Simulation summary

sodium–tellurium neutral-atom pair in isolation, lowest state identified, atoms colliding head-on, vs. initial relative kinetic energy by scalar-relativistic LDA (remark: not checked against measurements) => distance of closest approach at 1 eV 1.944 Å, distance of closest approach at 3 eV 1.804 Å, distance of closest approach at 10 eV 1.550 Å, distance of closest approach at 30 eV 1.270 Å, distance of closest approach at 100 eV 0.991 Å, distance of closest approach at 300 eV 0.758 Å
RhSi (P213, #198), free-standing 1.16 nm diameter [110] nanowire, 54-atom Rh27Si27 repeat unit by r2SCAN meta-GGA => g(EF), electronic density of states per atom at the Fermi level 0.477 states/(eV atom)
Al(CH3)2Cl(ads) → Al(CH3)Cl(ads) + CH3(ads) on Rh(111) by rev-vdW-DF2 (remark: it probably has a faster way to split) => Al–C distance in the transition state, breaking bond 2.47 Å, ν‡ (magnitude of the imaginary frequency, fixed slab) 58 1/cm, net Bader charge of the adsorbate at the transition state 0.75 e, ZPE correction to Ea,fwd -0.02 eV
gas-phase bond cleavage in AsH2⁻ yielding AsH + H⁻ by ωB97M-V//ωB97X-D3(BJ) (remark: not checked against measurements) => E_diss at 0 K 3.36 eV